Calculated properties

Q: What does rev-vdW-DF2 give for Cs<sub>2</sub>MgCdSbAs (I2<sub>1</sub>2<sub>1</sub>2<sub>1</sub>) (remark: doubtful: it includes the strain energy of another functional's geometry)?
A: The energy relative to the composition-weighted average of Cs<sub>2</sub>MgCdAs<sub>2</sub> and Cs<sub>2</sub>MgCdSb<sub>2</sub> in their P-4m2 forms is 9.583 meV per atom.